Calculated properties

When crystalline InGaZnO4 (R3m) at a substitutional P doping level of 1.4×10²¹/cm³ (Zn-site fraction 11.1%) (layered Ga/Zn ordering, periodically repeated neutral impurities of C_s symmetry, r2SCAN lattice of the pure host crystal, spin-orbit coupling not included) is calculated with DFT-r2SCAN (remark: not checked against measurements; the host is distorted throughout the cell; another form is close in energy, and other methods may prefer it), the doping-induced conduction band edge shift (aligned at the host cores) is 0.351 eV, the unfolded spectral weight of the conduction band minimum is 57 % and the percentage contribution of phosphorus to the conduction band minimum (CBM) is 13 %.

When GaAs (F-43m) with Sn on 1.56% of the As sites (3.4×10²⁰ cm⁻³) (periodic array of neutral dopants, at the undoped r2SCAN lattice, no spin-orbit coupling) is calculated with LAK on r²SCAN geometries (remark: not checked against measurements; its carriers are neither clearly free nor bound), the doping-induced conduction band edge shift (aligned at the host cores) is 0.031 eV, the unfolded spectral weight of the conduction band minimum is 95 % and the percentage contribution of tin to the conduction band minimum (CBM) is 0.2 %.

We ran TASK on r²SCAN+rVV10 geometries on 2H-MoS2 (P63/mmc) with Sn on 4.17% of the Mo sites (7.7×10²⁰ cm⁻³) (bulk layered crystal, periodic array of neutral dopants, at the undoped r2SCAN+rVV10 lattice, site symmetry mm2, no spin-orbit coupling) (remark: not checked against measurements; another form is close in energy, and other methods may prefer it; its carriers are neither clearly free nor bound) and found that its doping-induced conduction band edge shift (aligned at the host cores) is 0.003 eV, its unfolded spectral weight of the conduction band minimum is 87 %, its percentage contribution of tin to the conduction band minimum (CBM) is 1.3 % and its exchange splitting of the conduction band minimum (minority minus majority spin) is 0.086 eV.